Computed values

BiCu(PO4)2 (P21/m)
functional: r²SCAN+U
bismuth 6s occupation number per atom: 1.6
band center ε_6s − E_F of occupied Bi states: -8.66 eV
bismuth 6p occupation number per atom: 1.2
band center ε_6p − E_F of occupied Bi states: -5.27 eV
copper 3d occupation number per atom: 9.2
band center ε_3d − E_F of occupied Cu states: -3.51 eV

Na2HoErS4 (P2/m, No. 10)
functional: r2SCAN meta-GGA
m_e* at 3° from the ab-plane normal: 0.74 m_0
electron effective mass perpendicular to that direction: 0.49 m_0

Ta6CoAs2 (P-62m, No. 189)
functional: r2SCAN meta-GGA
optical dielectric constant (real part, 633 nm): 2.5
imaginary part of the dielectric function at 633 nm: 23

TbRh3B2 (P6/mmm)
functional: r2SCAN meta-GGA
C11: 404 GPa
C12: 116 GPa
C13: 171 GPa
C33: 317 GPa
C44: 108 GPa

Li3PaPu2Se6 (C2/m)
functional: r2SCAN meta-GGA
Pa 6d PDOS at E_F (states/eV/Pa atom): 0.32
Pa 5f PDOS at E_F (states/eV/Pa atom): 0.72
Pu 6d PDOS at E_F (states/eV/Pu atom): 0.18
Pu 5f PDOS at E_F (states/eV/Pu atom): 3.34
Se 4p PDOS at E_F (states/eV/Se atom): 0.029

YFe2In (Pmma, No. 51)
functional: r²SCAN+SOC
spin-only magnetisation: 0.70 T

BaSrCu2P2 (P-3m1)
functional: r2SCAN meta-GGA
B/G ratio: 1.50
longitudinal sound velocity: 4.96 km/s
shear wave velocity: 2.95 km/s
average elastic wave velocity v_m: 3.26 km/s
Debye temperature T_D: 347 K
κ_min: 0.77 W/m-K

Sr3Ag2Al7 (R-3m, No. 166)
functional: r2SCAN meta-GGA
color coordinate L*: 82
a* (CIELAB colour): -1
CIELAB b*: 2
CIE 1976 a,b chroma: 3

Tl5Se2Cl (P4/ncc, No. 130)
functional: r²SCAN+rVV10
electron eff. mass (ab plane): 0.48 m_0
conduction-band effective mass along c: 0.30 m_0

Y8ZnIn3 (P6_3mc, No. 186)
functional: r2SCAN meta-GGA
d ln μ/d ln V of the magnetic moment μ: 0.56
B: 55.2 GPa

Pd4CuSn (C2/m, No. 12)
functional: r2SCAN meta-GGA
product of resistivity and electron mean free path along the least favourable axis: 12.7 ×10⁻¹⁶ Ω m²

Ti4WC4N (R-3m, No. 166)
functional: r2SCAN meta-GGA
nitrogen 2p occupation number per atom: 4.2
band center ε_2p − E_F of occupied N states: -5.07 eV

ZrPdZn2 (P2_1/m, No. 11)
functional: r2SCAN meta-GGA
E_form: -0.47 eV per atom

ScMgAg3 (Cmcm, No. 63)
functional: r2SCAN meta-GGA
spectral position of the reflectivity minimum: 410 nm
reflectance at the dip minimum: 41 %

Rb2AgCdF6 (I4/mmm)
functional: r2SCAN meta-GGA
fluorine 2p occupation number per atom: 5.8
occupied F 2p band center relative to the valence band maximum: -3.16 eV

Co5SiB2 (I4/mcm, No. 140)
functional: r2SCAN meta-GGA
magnetic moment on the silicon atom: -0.04 Bohr magnetons

Ba4Ag4Si2Te9 (Pbam, No. 55)
functional: r²SCAN+rVV10
average QTAIM charge of Ag: 0.14 e
average QTAIM charge of Ba: 1.42 e
average QTAIM charge of Si: 0.70 e
average QTAIM charge of Te: -0.85 e

AgRh4Te8 (F-43m)
functional: r²SCAN+rVV10
EFG tensor eigenvalue V_zz for Ag: 0.00 ×10²¹ V/m²
EFG tensor eigenvalue V_zz for Rh: -2.01 ×10²¹ V/m²
(V_xx − V_yy)/V_zz at the Rh site: 0.00

RbLiN2H4S2O6 (P-1)
functional: r2SCAN meta-GGA
C11: 37.4 GPa
C12: 11.9 GPa
C13: 16.0 GPa
C22: 40.3 GPa
C23: 15.0 GPa
C33: 49.8 GPa

Y5AuZn2 (I4/mcm)
functional: r2SCAN meta-GGA
E_form: -0.42 eV per atom

SrNi2Pt (R-3m)
functional: r2SCAN meta-GGA
remark: metallic, and in good metals electrons carry most of the heat
B/G ratio: 2.54
longitudinal sound velocity: 4.06 km/s
shear wave velocity: 2.06 km/s
average elastic wave velocity v_m: 2.31 km/s
Debye temperature T_D: 256 K
κ_min: 0.63 W/m-K

SbAsTe3 (Pnma), 121Sb Mössbauer spectrum
functional: r²SCAN+rVV10
δ(Sb) relative to InSb: -4.94 mm/s
quadrupole coupling eQV_zz at the Sb site: 6.89 mm/s
EFG tensor eigenvalue V_zz for Sb: -15.7 ×10²¹ V/m²
(V_xx − V_yy)/V_zz at the Sb site: 0.31

CaMgZn10 (Pmmm, No. 47)
functional: r2SCAN meta-GGA
theoretical bandgap energy: 0.00 eV

TiBi4 (P4/mcc, No. 124)
functional: r²SCAN+rVV10
d_NN(Ti–Ti): 2.84 angstrom
nearest-neighbour Ti–Bi distance: 2.97 angstrom

Li2YbTaF8 (I-4)
functional: HSE06 hybrid DFT
theoretical direct gap E_g^dir: 1.54 eV

C3HAg2N3O3 (C2/c, No. 15)
functional: r²SCAN+rVV10
G: 20.5 GPa
Young's modulus (Y): 54.7 GPa
negative ratio of transverse to axial strain: 0.33
density: 4.36 g/cm3
B: 37.0 GPa
Ranganathan–Ostoja-Starzewski anisotropy index: 13

Ba5SrCa2 (Pmc21)
functional: r2SCAN meta-GGA
mean Bader basin volume V_Bader of Ba: 55.5 Å³
mean Bader basin volume V_Bader of Sr: 58.0 Å³
mean Bader basin volume V_Bader of Ca: 66.9 Å³

CoTe2I (P-1, No. 2)
functional: r²SCAN+rVV10
theoretical band gap in the presence of spin-orbit coupling: 0.00 eV

CrSb2F12 (P-1, No. 2)
functional: r²SCAN+U+rVV10
theoretical bandgap energy: 1.29 eV

SrAu5Si2Bi (P4/mmm, No. 123)
functional: r2SCAN meta-GGA
bismuth 6p occupation number per atom: 3.3
band center ε_6p − E_F of occupied Bi states: -3.57 eV

Y2MgAu3Ga4 (P-4m2)
functional: r2SCAN meta-GGA
mean Bader basin volume V_Bader of Y: 16.7 Å³
mean Bader basin volume V_Bader of Mg: 6.1 Å³
mean Bader basin volume V_Bader of Au: 27.4 Å³
mean Bader basin volume V_Bader of Ga: 18.7 Å³

CaRhIn5 (P4/mmm)
functional: r2SCAN meta-GGA
G: 35.1 GPa
Young's modulus (Y): 89.2 GPa
negative ratio of transverse to axial strain: 0.27
density: 7.32 g/cm3
B: 64.5 GPa
Ranganathan–Ostoja-Starzewski anisotropy index: 0.10